{"compound": "rhombohedral PtP2O2", "space_group": "No. 166", "system": "at 3 GPa", "method": "rVV10", "density of states within about 0.2 eV of the Fermi energy [states/eV per atom]": 0.259}